DFT results

When Ir2CoNiAl4 (P4mm) is calculated with PET-OMat-S (machine-learned potential) (remark: without LO-TO splitting), the highest-frequency Γ mode without LO–TO splitting is 430 cm^-1. We ran PET-MAD-S 1.6 (machine-learned potential) on ZrHf3N4 (#221) (remark: without LO-TO splitting) and found that its highest-frequency Γ mode without LO–TO splitting is 501 cm^-1.